Computed values

## cubic perovskite barium ruthenate in Pm-3m, #221, external pressure of 4 GPa
PBEsol results
density of states within about 0.2 eV of the Fermi energy: 0.713 states/eV per atom
degree of spin polarisation around E_F: 2.85 %
G_Hill: 97.12 GPa
Hill-averaged Young's modulus: 250.1 GPa
elastic modulus C11: 330.7 GPa
elastic modulus C12: 129.1 GPa

## LiCu2 in P6/mmm
PBE+D3(BJ) results
density of states within about 0.2 eV of the Fermi energy: 0.294 states/eV per atom

## CdSn3O4 in Pmm2, #25
PBE+D3(BJ) results
remark: doubtful
density of states within about 0.2 eV of the Fermi energy: 0.086 states/eV per atom

## In5Sn in C2/m, #12, biaxially strained by -1.5% in the (010) plane
PBEsol results
density of states within about 0.2 eV of the Fermi energy: 0.456 states/eV per atom
strain-induced change in total energy: 1.884 meV atom⁻¹
average in-plane stress (tensile positive): -0.598 GPa

## aluminum in I41/amd, #141
LDA results
density of states within about 0.2 eV of the Fermi energy: 0.489 states/eV per atom
⟨v_F⟩: 13.81 10⁵ m/s

## TaNb2P3 in Immm, #71
LAK results
density of states within about 0.2 eV of the Fermi energy: 0.615 states/eV per atom

## WC-type tungsten mononitride, biaxially strained by -3% in the (0001) plane
PBEsol results
density of states within about 0.2 eV of the Fermi energy: 0.493 states/eV per atom
⟨v_F⟩: 7.520 10⁵ m/s
strain-induced change in total energy: 40.39 meV atom⁻¹
average in-plane stress (tensile positive): -23.20 GPa

## FeBC in P63mc, #186
PBE results
density of states within about 0.2 eV of the Fermi energy: 0.407 states/eV per atom
degree of spin polarisation around E_F: -25.82 %
maximum spin magnetic moment on a single atom: 2.552 Bohr magnetons

## MnRhPdSn in F-43m, #216, external pressure of 15 GPa
PBEsol results
density of states within about 0.2 eV of the Fermi energy: 0.616 states/eV per atom
⟨v_F⟩: 4.739 10⁵ m/s
degree of spin polarisation around E_F: -23.35 %
maximum spin magnetic moment on a single atom: 3.642 Bohr magnetons

## La2Au4AgAl in R-3m, on the lattice of La2Au4AgPb
PBEsol results
density of states within about 0.2 eV of the Fermi energy: 0.571 states/eV per atom

## CaAgZn2 in Fm-3m, #225
PBE results
density of states within about 0.2 eV of the Fermi energy: 0.502 states/eV per atom
⟨v_F⟩: 6.513 10⁵ m/s

## Cu2Ag3Sn in Amm2, at 1.5 GPa
LDA results
density of states within about 0.2 eV of the Fermi energy: 0.270 states/eV per atom

## perovskite Sc3AlN
revTPSS results
density of states within about 0.2 eV of the Fermi energy: 0.439 states/eV per atom

## NiAs-type NiTe in P63/mmc, -0.5% biaxial strain in the (0001) plane
LDA results
density of states within about 0.2 eV of the Fermi energy: 0.601 states/eV per atom
strain-induced change in total energy: 0.508 meV atom⁻¹
average in-plane stress (tensile positive): -0.983 GPa

## Ag2CuSn in Pm, #6, biaxially strained by -1.2% in the (001) plane
PBEsol results
density of states within about 0.2 eV of the Fermi energy: 0.259 states/eV per atom
average in-plane stress (tensile positive): -1.202 GPa

## RuAu4 in R-3m
PBE results
density of states within about 0.2 eV of the Fermi energy: 0.677 states/eV per atom
degree of spin polarisation around E_F: 3.85 %
maximum spin magnetic moment on a single atom: 0.903 Bohr magnetons

## NbW5 in Cmmm, at 6 GPa
PBEsol results
density of states within about 0.2 eV of the Fermi energy: 0.413 states/eV per atom

## Ag2I3 in R-3c, #167, external pressure of 8 GPa
PBE+D3(BJ) results
density of states within about 0.2 eV of the Fermi energy: 0.804 states/eV per atom

## HfNbO4 in P-4m2, #115
LDA results
density of states within about 0.2 eV of the Fermi energy: 0.648 states/eV per atom

## NbWS4 in P-6m2, #187
PBE+D3(BJ) results
density of states within about 0.2 eV of the Fermi energy: 0.421 states/eV per atom

## Ca2Y2CAs2 in P-6m2, #187, [0001]–[1-100] shear strain: +1.5%
PBEsol results
remark: doubtful
density of states within about 0.2 eV of the Fermi energy: 0.109 states/eV per atom

## In3O4Br in P4/mmm, #123
PBE+D3(BJ) results
remark: doubtful
density of states within about 0.2 eV of the Fermi energy: 0.024 states/eV per atom

## Sn2HF in P-4m2, #115, external pressure of 6 GPa
LDA results
density of states within about 0.2 eV of the Fermi energy: 0.315 states/eV per atom
⟨v_F⟩: 7.868 10⁵ m/s

## fluorite-type nickel disilicide
PBE results
density of states within about 0.2 eV of the Fermi energy: 0.304 states/eV per atom
⟨v_F⟩: 6.861 10⁵ m/s